Simulation summary

- ordered KSnP0.5Sb0.5 (space group P3m1), using the Rb2Sn2PSb cell parameters: HSE06 hybrid DFT lowest zone-centre optic mode frequency (negative when imaginary) 29.00 cm⁻¹
- ZnGa2SiAs4 (space group I-42m), (100) in-plane biaxial strain of +1%: HSE06 hybrid DFT lowest zone-centre optic mode frequency (negative when imaginary) 81.83 cm⁻¹
- LiZn2InO4 (space group I-42m): HSE06 hybrid DFT lowest zone-centre optic mode frequency (negative when imaginary) 132.3 cm⁻¹
- ordered Ga0.6In0.4Bi (space group I-4m2), (100) in-plane biaxial strain of +0.8%: PET-OMat-S (machine-learned potential) lowest zone-centre optic mode frequency (negative when imaginary) 19.50 cm⁻¹
- cubic InP (space group F-43m), +2% biaxial strain in (110), no Poisson relaxation: LDA+SOC lowest zone-centre optic mode frequency (negative when imaginary) 285.3 cm⁻¹
- VRhGa (space group I4mm): MACE-MPA-0 (machine-learned potential) lowest zone-centre optic mode frequency (negative when imaginary) 128.8 cm⁻¹
- YPdIn (space group P-62m): r2SCAN meta-GGA lowest zone-centre optic mode frequency (negative when imaginary) 81.86 cm⁻¹
- CuInSn (space group Ima2): PET-OMat-S (machine-learned potential) lowest zone-centre optic mode frequency (negative when imaginary) 66.55 cm⁻¹
- GaAl2Sb3 (space group C2221): DFT (PBEsol) lowest zone-centre optic mode frequency (negative when imaginary) 52.11 cm⁻¹, direction-averaged lattice contribution to the thermal conductivity at 300 K 30.76 W/m·K, orientation-averaged phonon thermal conductivity at 300 K for isotopically pure material 31.32 W/m·K
- GeSbTe3 (space group R3m), -0.8% uniaxial strain along [1-100]: r2SCAN+rVV10 lowest zone-centre optic mode frequency (negative when imaginary) 40.20 cm⁻¹
- Nb2CuCS2 (space group P3m1), (11-20) in-plane biaxial strain of -0.5%: DFT (PBEsol) lowest zone-centre optic mode frequency (negative when imaginary) 99.95 cm⁻¹
- V2NiSi2 (space group Immm): HSE06 hybrid DFT lowest zone-centre optic mode frequency (negative when imaginary) 17.09 cm⁻¹
- HfSnS3Se (space group Pm), using the TiSnS3Se cell parameters: r2SCAN+D3(BJ) lowest zone-centre optic mode frequency (negative when imaginary) 48.90 cm⁻¹
- GaAlB3N5 (space group R3m), at 5 GPa: PET-OMAD-S (machine-learned potential) lowest zone-centre optic mode frequency (negative when imaginary) 156.6 cm⁻¹
- CrB-type YSi: DFT-LDA lowest zone-centre optic mode frequency (negative when imaginary) 153.2 cm⁻¹
- In2Al4P3As3 (space group P3m1), -1% biaxial strain in the (0001) plane: HSE06 hybrid DFT lowest zone-centre optic mode frequency (negative when imaginary) 37.76 cm⁻¹